First-principles data

## neutral Li atom interacting with a neutral Be atom in vacuum, lowest-energy state found, with respect to the isolated atoms
scalar-relativistic PBE0 results
remark: not checked against measurements
pair potential V(r) at r = 0.6 Å: 33.69 eV
pair potential V(r) at r = 0.7 Å: 21.80 eV
pair potential V(r) at r = 0.8 Å: 15.16 eV
pair potential V(r) at r = 0.9 Å: 11.23 eV
pair potential V(r) at r = 1 Å: 8.727 eV
pair potential V(r) at r = 1.1 Å: 6.990 eV

## 5-fold site on the GaF3(01-12) surface, reaction Ga(CH3)3* → Ga vacancy + Ga(CH3)3(g) at a top Ga atom (originally bonded to 5 F), surface area of 2.01 nm² per cell
r2SCAN+rVV10 results
remark: not checked against measurements; a state may be metastable
ΔE_des of the etch product: 2.06 eV

## low-density a-InGaZnO4 (ρ = 4.75 g/cm³), Ga atom (neighbours O at 1.82, 1.82, 1.84 and 1.85 Å; nearest metal In at 2.79 Å), quenched sample no. 2, free of defects
r2SCAN ΔSCF results
remark: not checked against measurements; a learned potential made the glass
Ga 2p BE shift vs. mean Ga BE of the defect-free film: -0.52 eV

## free-standing (001) slab of monoclinic (P21/c) Hf0.5Zr0.5O2 with 2 cation layers, Hf and Zr planes interleaved one by one, at the film's relaxed in-plane lattice constants, as-cut reference areas, both faces bare
r2SCAN+rVV10 results
remark: not checked against measurements; the film left that phase as it relaxed, and what it became depends on the search
average metal–oxygen bond distance for surface O bonded to 2 cations: 1.95 Å
average Bader charge on surface O atoms bonded to 2 cations: -1.22 e
average metal–oxygen bond distance for surface O bonded to 4 cations: 2.22 Å
average Bader charge on surface O atoms bonded to 4 cations: -1.38 e

## aqueous cleavage of the Si-H bond of SiH-H on an edge of a ten-atom cage cut from silicon and capped with H, as on a (100) face (a cluster model of silicon) by OH⁻, explicit solvation by 3 further H2O, 1 mol dm⁻³ etchant, by an associative mechanism
r2SCAN-D4/SMD//B3LYP-D4 results
remark: this method missed its lab check; in ωB97M-V/SMD it lies below a neighboring minimum, so is no barrier from that side
Gibbs free energy of TS3 (H transfer) relative to the separated reactants at 25 °C: 34.9 kJ/mol

## 3C-gallium phosphide, tin-on-gallium substitution
r2SCAN with HSE06 band edges results
remark: a further charge may be stable; this method missed its lab check
highest thermodynamically stable charge state: 1 e
lowest stable charge state q: 0.00 e

## boron at the Σ5 (210)[001] symmetric tilt grain boundary in fcc copper, A = 0.86 nm² per solute
r²SCAN results
remark: this method missed its lab check
minimum segregation energy over all sites, relative to an interstitial site in bulk Cu (negative if bound): -1.61 eV

## interstitial N at the coincidence interface of Pnma NiSi(010) with two sheets of graphene, one solute atom per 1.13 nm², matched at 4:21 surface cells, rotated by 12.6°, graphene strained by 2.4% and 1%
RPBE+D4 results
remark: not checked against measurements; an idealized interface, with no sites tried inside the graphene
E_seg at the most stable site, relative to a bulk NiSi interstitial site (negative = bound): -3.14 eV